| compound | space group | system | method | remark | result |
|---|---|---|---|---|---|
| Pd15AuSn4 | P4/mmm | neutral Pd-on-Sn antisite (site 2 of 2), 40-atom cell | r2SCAN+SOC | - | electronic density of states near the Fermi level (within about 0.4 eV) 0.735 states/eV per atom |
| K2NaNbSe4 | I-42m | - | HSE06 | - | mean atomic volume 30.6 Å3/atom |
| La8Ge5As | I-4 | neutral Ge vacancy (site 2 of 2), 28-atom cell, from the pure elements | r2SCAN+SOC | doubtful: it includes the strain energy of another functional's geometry | energy of formation 3.09 eV |
| K2PbZrTe4 | P2/m | substitutional Lu impurity at the Zr site, 1 in 4 | r2SCAN | - | unit-cell parameter a 7.919 Å; b-axis lattice constant 4.423 Å; lattice parameter c 8.502 Å; mean dopant-site bond length (CN = 6) 3.071 Å; atomic volume change ΔΩ/Ω_0 0.343 % |
| Sr2Ni3(10-10) slab | P-3m1 | 3.5 Å film | r2SCAN | - | surface energy σ 1.13 J/m2 |
| WMo2Se3Te3 | - | sheet | sX-LDA | doubtful | EA 3.59 eV |
| Be3Zn3SeTe5 | P3m1 | substitutional Sb impurity at the Te site (site 5 of 5), 1 in 15 | PBEsol | - | ΔE_sub 1.22 eV |
| La2PtGa | P21/m | - | PBEsol | - | electronic density of states near the Fermi level (within about 0.2 eV) 0.985 states/eV per atom |
| La2Pd3AuSb4 | P-4m2 | neutral Au-on-La antisite, 30-atom cell | PBEsol | - | electronic density of states near the Fermi level (within about 0.4 eV) 0.382 states/eV per atom |
| NbWGe2Si2 | C2/m | - | SevenNet-l3i5 (machine-learned potential) | - | B_0 182 GPa |
| Ti2Co3Ir2Pt | C2/m | - | MACE-MPA-0 (machine-learned potential) | - | B_0 238 GPa |
| In3Ga3Se4Te2 | Cm | - | rev-vdW-DF2 | - | mean atomic volume 29.6 Å3/atom |